First-principles data

Within DFT (r2SCAN), Pb5Ge4Sn [Imm2] is found to have a theoretical density of 7.257 g/cm³, an average distance from each atom to its closest neighbor of 2.744 angstrom, a unit cell dimension a of 4.410 angstrom, a length of lattice vector b of 4.494 angstrom, a lattice parameter c of 33.37 angstrom and an average Pb-site bond length (4 nearest neighbors) of 2.898 angstrom.